DFT results

According to PBEsol, VP (I41md) has a bulk modulus B0 of 195 GPa. According to r2SCAN, CaIn2Sb (P4/mmm) (on the lattice of CaIn2Bi) has a bulk modulus B0 of 32 GPa. At the MACE-MPA-0 (machine-learned potential) level, Ti3Co2Cu (P-3m1) shows a bulk modulus B0 of 150 GPa. At the PET-OMAD-S (machine-learned potential) level, In4GaN2As3 (Cm) shows a bulk modulus B0 of 69 GPa. According to PBEsol, LaCu4Sn2 (I4/mcm) has a bulk modulus B0 of 104 GPa. According to HSE06, HfCuSi2 (P4/nmm) has a bulk modulus B0 of 141 GPa. At the HSE06 level, Pb3ZnSSe3 (Cm) shows a bulk modulus B0 of 25 GPa. According to PET-OMat-S+D3(BJ) (machine-learned potential), Au3NbSe3Te (R3m) has a bulk modulus B0 of 31 GPa.